DFT results

DFT (PBEsol) gives Ti incorporated on the Hf sublattice (TiHf) in a sheet of HfPtSe2Te2 (1-in-6 replacement) a unit-cell edge length a of 3.763 Å, a lattice constant b of 6.207 Å, a thickness between the outermost atoms of 3.661 Å, a ⟨dNN⟩ (dopant site, 8-fold coordination) of 2.790 Å and a relative change in area per atom of -0.850 %.